Calculated properties

When LiCaVO4 in Cmcm is calculated with PBE+U, the ΔEf is -2.83 eV per atom.